transition-state theory on PBEsol with r²SCAN+rVV10's prefactor run on one adsorbed W atom on an Ag(100) substrate (remark: the same calculation in r2SCAN+rVV10 missed its lab check on barriers) finished: adatom hop rate per path along the easy diffusion direction at 25 °C = 0.061 s⁻¹, adatom hop rate per path along the easy diffusion direction at 100 °C = 33 s⁻¹, adatom hop rate per path along the easy diffusion direction at 250 °C = 42000 s⁻¹, adatom hop rate per path along the easy diffusion direction at 400 °C = 2.2e+06 s⁻¹
transition-state theory on r²SCAN+rVV10 run on Ag/Ir(111) (single adatom, 1.5% biaxial compression) (remark: not checked against measurements) finished: adatom hop rate per path along the easy diffusion direction at 25 °C = 2.4e+10 s⁻¹, adatom hop rate per path along the easy diffusion direction at 100 °C = 5.4e+10 s⁻¹
transition-state theory on RPBE with r²SCAN+rVV10's prefactor run on isolated N atom on pristine Pnma-NiSi(010) (b < a, c) (remark: the same calculation in r2SCAN+rVV10 missed its lab check on barriers; probably depends on the cell's size; the thin slab distorts; the surface is metastable, as it has a lower form) finished: adatom hop rate per path along the easy diffusion direction at 25 °C = 2.3e-14 s⁻¹, adatom hop rate per path along the easy diffusion direction at 100 °C = 5.3e-09 s⁻¹, adatom hop rate per path along the easy diffusion direction at 250 °C = 0.0070 s⁻¹, adatom hop rate per path along the easy diffusion direction at 400 °C = 18 s⁻¹
transition-state theory on PBEsol with r²SCAN+rVV10's prefactor run on Mn/Ta(110) (single adatom, 3% biaxial compression) (remark: not checked against measurements) finished: adatom hop rate per path along the easy diffusion direction at 25 °C = 4.9e+06 s⁻¹, adatom hop rate per path along the easy diffusion direction at 100 °C = 6.9e+07 s⁻¹, adatom hop rate per path along the easy diffusion direction at 250 °C = 1.4e+09 s⁻¹, adatom hop rate per path along the easy diffusion direction at 400 °C = 7.3e+09 s⁻¹
transition-state theory on rev-vdW-DF2 with r²SCAN+rVV10's prefactor run on a single Na adatom on Ge(100)-(2×1), with one H on each dimer atom (remark: the same calculation in r2SCAN+rVV10 missed its lab check on barriers; it lies within the top layers, so is no ordinary adatom; only a scale, as the barrier is under 3 kT) finished: adatom hop rate per path along the easy diffusion direction at 25 °C = 2.7e+11 s⁻¹, adatom hop rate per path along the easy diffusion direction at 100 °C = 4.1e+11 s⁻¹, adatom hop rate per path along the easy diffusion direction at 250 °C = 6.8e+11 s⁻¹, adatom hop rate per path along the easy diffusion direction at 400 °C = 9e+11 s⁻¹
transition-state theory on rev-vdW-DF2 with r²SCAN+rVV10's prefactor run on a single H adatom on bare WC(0001), ending in W (remark: the same calculation in r2SCAN+rVV10 missed its lab check on barriers) finished: adatom hop rate per path along the easy diffusion direction at 25 °C = 2.7e+07 s⁻¹, adatom hop rate per path along the easy diffusion direction at 100 °C = 3.9e+08 s⁻¹, adatom hop rate per path along the easy diffusion direction at 250 °C = 8.8e+09 s⁻¹, adatom hop rate per path along the easy diffusion direction at 400 °C = 5e+10 s⁻¹
transition-state theory on r²SCAN+rVV10 run on single Na adatom on clean TiN(100) (remark: this method missed its lab check on barriers; the program warned about an electronic state) finished: adatom hop rate per path along the easy diffusion direction at 25 °C = 1.2e+10 s⁻¹, adatom hop rate per path along the easy diffusion direction at 100 °C = 3.3e+10 s⁻¹
transition-state theory on RPBE run on single W adatom on Ru(0001) with Ge in a quarter of its top layer (remark: not checked against measurements; the added element's arrangement is assumed; the prefactor is assumed, and may be tenfold off) finished: adatom hop rate per path along the easy diffusion direction at 25 °C = 1.1 s⁻¹, adatom hop rate per path along the easy diffusion direction at 100 °C = 510 s⁻¹, adatom hop rate per path along the easy diffusion direction at 250 °C = 590000 s⁻¹, adatom hop rate per path along the easy diffusion direction at 400 °C = 3.2e+07 s⁻¹
transition-state theory on RPBE with PBEsol's prefactor run on isolated Pt adatom on Rh(111) under 3% biaxial tensile strain (remark: not checked against measurements; the program warned about an electronic state) finished: adatom hop rate per path along the easy diffusion direction at 25 °C = 6.6e+09 s⁻¹, adatom hop rate per path along the easy diffusion direction at 100 °C = 2e+10 s⁻¹, adatom hop rate per path along the easy diffusion direction at 250 °C = 7.4e+10 s⁻¹
transition-state theory on RPBE with PBEsol's prefactor run on one adsorbed S atom on an Pd(111) substrate (remark: the same calculation in r2SCAN+rVV10 missed its lab check on barriers; the slab's magnetism may be an artefact) finished: adatom hop rate per path along the easy diffusion direction at 25 °C = 6.4e+06 s⁻¹, adatom hop rate per path along the easy diffusion direction at 100 °C = 1e+08 s⁻¹, adatom hop rate per path along the easy diffusion direction at 250 °C = 2.4e+09 s⁻¹, adatom hop rate per path along the easy diffusion direction at 400 °C = 1.4e+10 s⁻¹
transition-state theory on r²SCAN+rVV10 with rev-vdW-DF2's prefactor run on single Y atom adsorbed on the pristine β-Mo2N(001) surface (remark: this method missed its lab check on barriers; the slab's magnetism may be an artefact) finished: adatom hop rate per path along the easy diffusion direction at 25 °C = 0.0062 s⁻¹, adatom hop rate per path along the easy diffusion direction at 100 °C = 4.8 s⁻¹, adatom hop rate per path along the easy diffusion direction at 250 °C = 9300 s⁻¹, adatom hop rate per path along the easy diffusion direction at 400 °C = 620000 s⁻¹
transition-state theory on RPBE with PBEsol's prefactor run on one adsorbed In atom on an W(211) substrate (remark: the same calculation in r2SCAN+rVV10 missed its lab check on barriers) finished: adatom hop rate per path along the easy diffusion direction at 25 °C = 8.3e+08 s⁻¹, adatom hop rate per path along the easy diffusion direction at 100 °C = 3.8e+09 s⁻¹, adatom hop rate per path along the easy diffusion direction at 250 °C = 2.2e+10 s⁻¹, adatom hop rate per path along the easy diffusion direction at 400 °C = 5.8e+10 s⁻¹
transition-state theory on PBEsol with r²SCAN+rVV10's prefactor run on a single Co adatom on Cu(100) with Bi in a quarter of its top layer (remark: not checked against measurements; the adatom is metastable, as it's lower once it enters or rearranges the surface; the added element's arrangement is assumed) finished: adatom hop rate per path along the easy diffusion direction at 25 °C = 3500 s⁻¹, adatom hop rate per path along the easy diffusion direction at 100 °C = 220000 s⁻¹, adatom hop rate per path along the easy diffusion direction at 250 °C = 2.5e+07 s⁻¹, adatom hop rate per path along the easy diffusion direction at 400 °C = 3.4e+08 s⁻¹
transition-state theory on r²SCAN+rVV10 run on Cu/Pt(111) (single adatom, 1.5% biaxial compression) (remark: not checked against measurements; the program warned about an electronic state) finished: adatom hop rate per path along the easy diffusion direction at 25 °C = 2e+09 s⁻¹, adatom hop rate per path along the easy diffusion direction at 100 °C = 8.4e+09 s⁻¹, adatom hop rate per path along the easy diffusion direction at 250 °C = 4.3e+10 s⁻¹, adatom hop rate per path along the easy diffusion direction at 400 °C = 1.1e+11 s⁻¹
transition-state theory on r²SCAN+rVV10 run on a single Pt adatom on monolayer 1T-SnS2 (remark: this method missed its lab check on barriers) finished: adatom hop rate per path along the easy diffusion direction at 25 °C = 5.7e-19 s⁻¹, adatom hop rate per path along the easy diffusion direction at 100 °C = 9.8e-13 s⁻¹, adatom hop rate per path along the easy diffusion direction at 250 °C = 1.2e-05 s⁻¹, adatom hop rate per path along the easy diffusion direction at 400 °C = 0.11 s⁻¹
transition-state theory on r²SCAN+rVV10 run on Mo/Ti(0001) (single adatom, 3% biaxial compression) (remark: not checked against measurements; probably depends on the cell's size; functionals disagree on its spin; the clean slab's structure differs between functionals; the prefactor is assumed, and may be tenfold off; only a scale, as the barrier is under 3 kT) finished: adatom hop rate per path along the easy diffusion direction at 25 °C = 1.3e+12 s⁻¹, adatom hop rate per path along the easy diffusion direction at 100 °C = 2.2e+12 s⁻¹, adatom hop rate per path along the easy diffusion direction at 250 °C = 4.5e+12 s⁻¹, adatom hop rate per path along the easy diffusion direction at 400 °C = 7e+12 s⁻¹